First-principles data

At the r2SCAN and HSE06 level, europium tin oxide (Eu2Sn2O7) (space group Fd-3m) shows a frequency of the highest polar LO mode of 676 cm⁻¹.

At the DFT (r2SCAN) level, Li2GeO3 (space group Cmc21) shows a frequency of the highest polar LO mode of 903 cm⁻¹.

At the r2SCAN and HSE06 level, silver ruthenium fluoride (AgRuF6) (space group R-3) shows a frequency of the highest polar LO mode of 696 cm⁻¹.

At the DFT (r2SCAN) level, Mg2Pt3O8 (space group C2/m) shows a frequency of the highest polar LO mode of 722 cm⁻¹.

At the DFT (r2SCAN) level, Na4GeO4 (space group P-1) shows a frequency of the highest polar LO mode of 788 cm⁻¹.

At the DFT (r2SCAN) level, Lu3TaO7 (space group C2221) shows a frequency of the highest polar LO mode of 913 cm⁻¹.

According to DFT (r2SCAN), LaTeF (space group P-6m2) has a frequency of the highest polar LO mode of 312 cm⁻¹.

According to DFT (r2SCAN), Al2CS (space group P-4m2) has a frequency of the highest polar LO mode of 809 cm⁻¹.

At the DFT (r2SCAN) level, holmium copper tin sulfide (Ho3CuSnS7) (space group P63) shows a frequency of the highest polar LO mode of 399 cm⁻¹.

At the r2SCAN and HSE06 level, Cs2Na2IrO4 (space group C2/m) shows a frequency of the highest polar LO mode of 691 cm⁻¹.

At the r2SCAN+U and HSE06 level, cesium potassium manganese fluoride (Cs2KMn3F12) (space group C2/c) shows a frequency of the highest polar LO mode of 694 cm⁻¹.

At the DFT (r2SCAN) level, CsHf2(AsO4)3 (space group R-3c) shows a frequency of the highest polar LO mode of 1003 cm⁻¹.

At the r2SCAN and r2SCAN+rVV10 level, cubic CsCdCl3 (space group Pm-3m) shows a frequency of the highest polar LO mode of 280 cm⁻¹.

According to DFT (r2SCAN), Nd2Zr2O7 (space group Fd-3m) has a frequency of the highest polar LO mode of 667 cm⁻¹.

At the DFT (r2SCAN) level, magnesium phosphide (MgP2) (space group Pna21) shows a frequency of the highest polar LO mode of 466 cm⁻¹.

According to DFT (r2SCAN), half-Heusler TiCoSb (space group F-43m) has a frequency of the highest polar LO mode of 329 cm⁻¹.

At the DFT (r2SCAN) level, magnesium palladium fluoride (MgPdF6) (space group P-31c) shows a frequency of the highest polar LO mode of 676 cm⁻¹.

At the DFT (r2SCAN) level, copper magnesium aluminum selenide (CuMg2AlSe4) (space group I-42m) shows a frequency of the highest polar LO mode of 379 cm⁻¹.

At the DFT (r2SCAN) level, Zr3Ni4Sb2As2 (space group I-42m) shows a frequency of the highest polar LO mode of 268 cm⁻¹.

At the r2SCAN and r2SCAN+rVV10 level, barium phosphide (Ba4P3) (space group Pbam) shows a frequency of the highest polar LO mode of 268 cm⁻¹.

According to r2SCAN and r2SCAN+rVV10, SrCuPS4 (space group I-4) has a frequency of the highest polar LO mode of 553 cm⁻¹.

At the r2SCAN+U and HSE06 level, infinite-layer SrFeO2 shows a frequency of the highest polar LO mode of 646 cm⁻¹.

According to DFT (r2SCAN), CaTi2O4-type MgAl2O4 has a frequency of the highest polar LO mode of 872 cm⁻¹.

According to DFT (r2SCAN), NZP-type RbTi2(PO4)3 has a frequency of the highest polar LO mode of 1217 cm⁻¹.